{"compound": "alpha-TeO2", "space_group": "P41212", "system": "temp. 600 K", "method": "DFT-r2SCAN", "cubic anharmonicity of the forces at classical thermal amplitudes as a percentage of the harmonic term": 21, "percentage of the inverse lifetime of heat-carrying phonons due to four-phonon collisions": 15, "percentage contribution of tunneling to thermal conductivity": 28}
{"compound": "Ga4As3P", "space_group": "P-43m", "method": "DFT-r2SCAN", "root-mean-square displacement of Ga along one axis at 0 K [Å]": 0.042, "root-mean-square displacement of As along one axis at 0 K [Å]": 0.039, "root-mean-square displacement of P along one axis at 0 K [Å]": 0.047}